Simulation summary

α-germanium, Ta interstitial (Ta<sub>i</sub>), in the lowest form on its migration path by GGA-PBEsol (remark: the same calculation in r2SCAN missed its lab check) → relaxation volume in charge state +1 with the Fermi level at the valence band maximum 17.6 Å³, relaxation volume at charge +1, Fermi level at the bottom of the conduction band 24.7 Å³